First-principles data

r²SCAN predicts that an In atom (neighbours O at 2.19, 2.20, 2.22, 2.24 and 2.32 Å; nearest metal Zn at 3.05 Å; 1.97 Å from the defect) with the most spin in its sphere at an O vacancy (charge +1; the missing O was bonded to 2 In and 1 Ga; nearest metals In at 2.0 Å, Ga at 2.0 Å, In at 2.1 Å, Ga at 3.3 Å and Zn at 3.5 Å) in InGaZnO$_{4}$ (amorphous, quench rate = 3 K/ps) (remark: not checked against measurements; a learned potential made the glass; it may ionize in a larger cell; this method's Ga and In couplings were 30 to 70% too small in two measured radicals; the isotropic part lacks core polarization; this form is never the stable one in HSE06) has an isotropic hyperfine constant A$_{iso}$ of ¹¹⁵In of 3408 MHz, a smallest-magnitude principal value of the ¹¹⁵In hyperfine tensor of 3343 MHz, a ¹¹⁵In HFCC (intermediate-magnitude principal component) of 3347 MHz and a largest-magnitude principal value of the ¹¹⁵In hyperfine tensor of 3534 MHz.